First-principles data

C18H8O4 in P21/c, no. 14 was studied in TASK, where its calculated bandgap equals 3.06 eV.

Within PET-OMAD-S (machine-learned potential), Ge2SnC2 in C2/m (remark: doubtful: it relaxed to a cell whose proportions differ from the given one's by over 8%) is found to have an E_f of 0.60 eV per atom.

Within rVV10, SeSnTeZn in P3m1, no. 156 (remark: without LO-TO splitting) is found to have an ω_max(Γ) of 200 cm^-1.

C4HfSi4Sn in Cm, no. 8 ((001) biaxial strain, ε_∥ = +3%, ε_⊥ = 0) was studied in PBEsol, where its strain energy per atom equals 24.32 meV/atom and its half-trace of the in-plane stress tensor (compression negative) equals 9.001 GPa.